DFT results

- Zn3S2Se (space group R3m), (11-20) surface, 5.8 Å film: GGA-PBEsol EA 3.51 eV
- CoCu (space group P-6m2), (11-20) surface, 6.1 Å film: GGA-PBEsol average nearest-neighbor distance 2.353 Å, z_max − z_min of the slab's atomic positions 4.901 Å, shortest interatomic distance 2.273 Å